Computed values

Q: What does DFT (r2SCAN) give for 1T-hafnium(IV) sulfide (uniaxial [0001] strain of +1%)?
A: The electron effective mass is 0.60 m_0.

Task: estimate the DFT (r2SCAN) result for Be$_{3}$Cd$_{3}$SeTe$_{5}$ [No. 156] (using the Be$_{3}$Zn$_{3}$SeTe$_{5}$ cell parameters).
Answer: electron effective mass 0.24 m_0

Q: What does DFT (r2SCAN) give for Rb$_{2}$NiCl$_{5}$ [No. 107]?
A: The electron effective mass is 2.78 m_0.

Task: estimate the AM05 result for ZnSb$_{2}$SeSCl$_{2}$ [No. 8].
Answer: electron effective mass 0.30 m_0

Q: What does AM05 give for RbCl$_{2}$ [No. 139] (+3% biaxial strain in (110), no Poisson relaxation)?
A: The electron effective mass is 1.45 m_0.

Task: estimate the r²SCAN+rVV10 result for Sn3Ge3Cl16 [P1] (+4.5% uniaxial strain along [100], other dimensions held).
Answer: electron effective mass 1.44 m_0

Task: estimate the r²SCAN+D3(BJ) result for C$_{6}$H$_{10}$O$_{6}$ [No. 5] (at p = 2 GPa).
Answer: electron effective mass 7.00 m_0

Task: estimate the DFT (PBEsol) result for SnC (tin monocarbide) [No. 160].
Answer: electron effective mass 0.09 m_0

Q: What does DFT (PBEsol) give for Hg$_{3}$HfSe$_{2}$Br$_{6}$ [No. 14] (+1.12% [100]/[010] shear strain) (remark: doubtful)?
A: The electron effective mass is 0.40 m_0.

Q: What does rVV10 give for C$_{13}$H$_{12}$N$_{2}$O$_{2}$ [No. 2] (+2.4% biaxial strain in (001), no Poisson relaxation) (remark: doubtful)?
A: The electron effective mass is 8.56 m_0.

Q: What does optB88-vdW give for P$_{2}$Te$_{2}$S [No. 166]?
A: The electron effective mass is 0.10 m_0.

Q: What does hybrid DFT (HSE06) give for C$_{8}$H$_{4}$Cr$_{2}$S$_{8}$P$_{2}$ [No. 64] (remark: doubtful)?
A: The electron effective mass is 3.11 m_0.

Task: estimate the DFT (r2SCAN) result for MgCd$_{2}$ZnTe$_{4}$ [No. 160] (under biaxial strain of -2.25% in the (0001) plane).
Answer: electron effective mass 0.12 m_0

Task: estimate the HLE17 result for CdBe$_{4}$S$_{3}$Te$_{2}$ [No. 44].
Answer: electron effective mass 0.48 m_0

Q: What does GLLB-SC give for CsCdCoH$_{6}$ [No. 149] (at p = 3 GPa)?
A: The electron effective mass is 0.90 m_0.

Task: estimate the GLLB-SC result for CF$_{5}$NS$_{2}$ [No. 2] (remark: doubtful).
Answer: electron effective mass 7.91 m_0

Q: What does PBEsol+D3(BJ) give for Ag6BiPS6 [R3]?
A: The electron effective mass is 0.47 m_0.

Task: estimate the LAK result for post-perovskite magnesium metagermanate.
Answer: electron effective mass 0.31 m_0

Q: What does DFT (r2SCAN) give for hexagonal delafossite YCuO$_{2}$ (under biaxial strain of -3% in the (0001) plane)?
A: The electron effective mass is 0.70 m_0.

Task: estimate the DFT (LDA) result for C$_{12}$H$_{16}$CdN$_{2}$S$_{8}$ [No. 12].
Answer: electron effective mass 1.62 m_0

Q: What does DFT (r2SCAN) give for Zn$_{5}$Se$_{4}$Te [No. 160]?
A: The electron effective mass is 0.12 m_0.

Task: estimate the DFT (PBEsol) result for AgGaSe2O8 [C2/m] (+2.4% uniaxial strain along [001]).
Answer: electron effective mass 0.42 m_0

Task: estimate the DFT (r2SCAN) result for CdMnSe$_{2}$ [No. 8] (under biaxial strain of -1.6% in the (001) plane).
Answer: electron effective mass 0.18 m_0

Task: estimate the DFT (PBEsol) result for ilmenite cadmium metatitanate [No. 148] (remark: doubtful).
Answer: electron effective mass 2.00 m_0